First-principles data

Crystal; System; Functional; Reduction limit against Na [V]; Capacity for Na of the first step of reduction [mAh/g]; Oxidation limit against Na [V]; Capacity for Na of the first step of oxidation [mAh/g]
antifluorite sodium monoxide; metal: Na; DFT (r2SCAN); 0.00; 0; 1.68; 432